compound, space group, case, theory, remark, result, experimental value
Cd3SSeTe, P3m1, -, PBE, -, a-axis lattice constant 4.419 Å; cell length c 10.87 Å, -
ordered Cd0.75Zn0.25Te, P-43m, "gold on the zinc site (AuZn), site fraction 1/4", PBEsol, -, substitution energy 1.28 eV, -
ordered InSe0.5S0.5, P3m1, -, HSE06@PBE, -, calculated band gap 1.16 eV, -
ordered Mg0.5Zn0.5O(11-20) surface, R-3m, film 7.5 angstroms in thickness, PBE, doubtful: it includes the strain energy of another functional's geometry, E_surf 1.73 J/m^2, -
Al2NP, P3m1, "(11-20) surface, 7.0 Å film", LDA, -, E_surf 0.57 J/m^2, -
Au2CuSn3, P-3m1, -, PBE, -, density of states within about 0.4 eV of the Fermi energy 0.342 states/eV per atom, -
MnP-type PdGe(010) surface, Pnma, film 7.1 angstroms in thickness, LDA, -, density of states within about 0.4 eV of the Fermi energy 0.427 states/eV per atom, -
ordered Ga0.5Al0.5As, P2/m, "silicon on the arsenic site (SiAs) (next to 1 Al, 1 As and 2 Ga), site fraction 1/16", PET-OMat-S (machine-learned potential), -, substitution energy 0.76 eV, -
wurtzite ZnSe, P63mc, -, revPBE+D3(BJ), -, calculated Eg^dir 1.326 eV, band gap = 2.8 eV (wurtzite)
PdIn2(010) surface, I4/mmm, film 9.1 angstroms in thickness, PBEsol, -, E_vac − EF 4.37 eV, -
Sc2AuGaTe5, P3m1, "neutral interstitial gold (Au_{i}), 36-atom supercell, referenced to the pure elements", PBE, doubtful: it includes the strain energy of another functional's geometry, defect formation energy 0.49 eV, -
HfTaNbC3(010) surface, Imm2, film 4.5 angstroms in thickness, WC, -, density of states within about 0.2 eV of the Fermi energy 0.392 states/eV per atom, -